BaO3Sr2 [#164] / DFT (LDA) / calculated energy gap 2.64 eV